DFT results

one-shot HSE06 on r²SCAN+rVV10 orbitals and geometries predicts that a substrate-free HfO₂ film 8 cation layers thick, cut parallel to the (1̄01) plane of the monoclinic P21/c crystal (peroxide-type oxygen adsorption on both sides, 1 O per side per 35 Å² cell) (remark: this method missed its lab check; the k-mesh can miss a band edge) has an ionisation energy (from the bulk band edge, mean of both faces) of 9.11 eV.
one-shot HSE06 on r²SCAN+rVV10 orbitals and geometries gives a substrate-free Hf₀.₅Zr₀.₅O₂ film 6 cation layers thick, cut parallel to the (100) plane of the monoclinic P21/c crystal (alternately stacked Hf and Zr planes, 2 F replacing one O at a coverage of 2 substitution(s) per 27 Å² cell on each face) (remark: this method missed its lab check; the k-mesh can miss a band edge) an ionisation energy (from the bulk band edge, mean of both faces) of 8.38 eV.
HSE06 on r²SCAN+rVV10 geometries predicts that a free-standing (101) film of 8 cation layers cut from polar orthorhombic (Pca21) ZrO2 (polar axis c, in-plane lattice relaxed, with areas as cut, with 1 × (OH⁻ added on the positive face and H⁺ added on the negative face) per 37 Å² cell) (remark: this method missed its lab check; sensitive to the arrangement of H; the k-mesh can miss a band edge) has an ionisation energy (from the bulk band edge, polarization's positive face) of 6.88 eV and an ionisation energy (from the bulk band edge, polarization's negative face) of 6.92 eV.